Calculated properties

- zinc gallium sulfide (ZnGa2S4) (P-3m1, trigonal), at 4 GPa: HSE06+D3 (remark: doubtful) electron band mass 0.25 m0
- indium sulfide (In2S3) (Cc, monoclinic): mBEEF electron band mass 0.28 m0
- As2Ga3InPSb (P1, triclinic): HSE06 electron band mass 0.06 m0
- ordered SnSe0.5Te0.5 (Pmn2_1, orthorhombic), ε_[100] = +2.4%, uniaxial: LDA electron band mass 0.22 m0
- cesium rubidium silver telluride (CsRbAg6Te4) (C2/m, monoclinic), ε_[001] = +1.6%, uniaxial: PBEsol electron band mass 0.68 m0
- rubidium zinc phosphide (RbZn4P3) (R-3m, rhombohedral): PBEsol (remark: doubtful: the gap is so narrow that the bands may be inverted) electron band mass 0.29 m0
- Al4C2SSe (I-4, tetragonal): HSE06 electron band mass 0.31 m0
- As2Ba3S8 (P-3m1, trigonal), +0.75% (0001) biaxial strain: BLYP electron band mass 0.41 m0
- WCl6 (R-3): rev-vdW-DF2 (remark: doubtful) electron band mass 1.01 m0
- strontium manganese oxide (Sr2MnO3) (C2/c, monoclinic): r2SCAN (remark: not the ground state) electron band mass 0.41 m0
- Bi2O2S (Pnnm, orthorhombic), +1% (100) biaxial strain: r2SCAN electron band mass 0.22 m0
- SSe2 (P2_1, monoclinic): HSE06+D3 (remark: doubtful) electron band mass 0.64 m0
- indium gallium aluminum nitride (InGaAlN3) (P3m1, trigonal): r2SCAN electron band mass 0.16 m0
- HgLi2SSe3Sn (Cm, monoclinic): PBEsol electron band mass 0.14 m0
- Mg2Pb2SSe3 (P4mm, tetragonal), +3% (110) biaxial strain: SG4 electron band mass 0.54 m0
- zirconium tin sulfide (ZrSn2S6) (P-31m, trigonal): vdW-DF electron band mass 0.50 m0
- MgHgZnTe3 (Imm2): PBEsol electron band mass 0.07 m0
- Ba2TlNbO6 (C2/m): r2SCAN electron band mass 0.33 m0
- strontium zirconium oxide (SrZrO3) (Cmcm, orthorhombic), strained +1.8% in shear between [100] and [001]: r2SCAN electron band mass 0.62 m0
- Cs2K4I5Br (Amm2), +3.6% shear strain between [001] and [010]: PBEsol electron band mass 0.35 m0
- magnesium sodium aluminum telluride (Mg2NaAlTe4) (I-42m, tetragonal): HSE06 electron band mass 0.19 m0
- yttrium sulfide (Y2S3) (Fddd, orthorhombic): PBEsol electron band mass 0.43 m0
- C16H10ZnN4O2 (P-1, triclinic), ε_[100] = -2.4%, uniaxial: GAM (remark: doubtful) electron band mass 6.16 m0
- barium gallium selenide (BaGa2Se4) (Cccm, orthorhombic), +0.75% (010) biaxial strain: r2SCAN electron band mass 0.39 m0
- sodium lithium zinc telluride (NaLiZnTe2) (P3m1, trigonal): mTASK electron band mass 0.20 m0
- C8H14O6Te2 (P-1): r²SCAN+D3(BJ) electron band mass 1.76 m0
- Lu2N3OTa (Immm, orthorhombic): HSE06 electron band mass 0.25 m0
- C4Ca3MgN8 (R-3m, rhombohedral): r2SCAN electron band mass 0.59 m0
- W2S3Se (Cm), -1.2% biaxial strain in the (100) plane: rev-vdW-DF2 (remark: doubtful) electron band mass 0.50 m0
- cesium potassium silver phosphide (Cs3KAg2P2) (Pm, monoclinic): rMGGAC electron band mass 0.49 m0
- MgO6Sc2Si (R-3, rhombohedral): r2SCAN electron band mass 1.89 m0
- CuBSi4N4 (P-43m): PBEsol (remark: doubtful: the gap is so narrow that the bands may be inverted) electron band mass 0.38 m0